Simulation summary

At the HSE06 level, Ti on Hf's site next to Y on Zr's site in HfZrO4 (Pc) (polar orthorhombic phase, Hf and Zr in alternate (001) planes, charge 0, spin 1/2, about C1 symmetry, nucleus: Zr with 7 O at 1.98 to 2.29 Å, 3.15 Å from the atom with the most spin) (remark: a lower, rearranged state exists) shows an integrated spin magnetization in the atom's Voronoi volume of -0.006 electrons, a s-orbital spin population in the atom's PAW sphere of -0.001 electrons and an atomic d spin population ρd (PAW sphere) of -0.004 electrons.
According to HSE06 on r2SCAN geometries, InAlP2 (P-4m2) with a substitutional Si concentration of 6.8×10²⁰/cm³ (6.25% of In lattice sites) (ordered alloy supercell, periodic charge-neutral doping, pristine r2SCAN lattice constants, SOC not included) (remark: this method missed its lab check) has a computed change in Eg with doping (host-like valence edge to host-like conduction edge) of -0.046 eV.
According to transition-state theory on r2SCAN+rVV10, the etch step (*O)2SiF2 + HF(g) + H2O(g) → (*O)SiF3 + *OH + H2O(g) (HF breaking the Si-O back bond, with H2O as the proton's relay; once the site has reacted with 1 HF) on α-quartz SiO2(10-10) with 7.6 × 10¹⁴ vicinal silanols cm⁻² (simulation cell of 1.31 nm²) (remark: this method missed its lab check on barriers; a lower path may exist) has a log10 k (k in s⁻¹, reaction from the adsorbed state, 25 °C) of -7.3, a log10 k (k in s⁻¹, reaction from the adsorbed state, 250 °C) of 0.4 and a log10 k (k in s⁻¹, reaction from the adsorbed state, 600 °C) of 4.5.
According to optB86b-vdW, an antiparallel bilayer of Sb2Te3 sliding from AbCaB CbAcB to AbCaB AcBaC stacking (stacking listed bottom to top, anions in uppercase) (remark: not checked against measurements) has an a (fixed at the monolayer value) of 4.267 Å, an electrostatic potential step change (top − bottom, in vacuum) of -112.1 mV, a switchable P_2D (half the absolute change in vertical dipole per area) of 0.496 pC/m, a 2D elastic stiffness c11 (single layer) of 60.8 N/m and a 2D elastic stiffness c12 (single layer) of 15.9 N/m.